Computed values

Compound; Case; Functional; Distance between the central Zr atom and a coordinating Cl atom [Å]; Angle subtended at Zr by two Cl atoms [°]
gaseous ZrCl3; name: zirconium trichloride; ωB97X-D3(BJ); 2.330; 120